Simulation summary

At the PBEsol ΔSCF on r2SCAN+rVV10 geometries level, a Hf atom (bonded to 4 Br, and to 2 O of the surface) of intact adsorbed HfBr4 on hydroxylated monoclinic HfO2(-111), with 2.3 terminal OH and 2.3 bridging OH per nm² (coverage 0.76 per nm²) (remark: its lab check passed, but had no case like this; at best metastable, as a reacted form is lower; a bond of the surface opens; less sure for a transition metal in a compound) shows a Hf 4f7/2 BE shift from the substrate signal of 0.72 eV.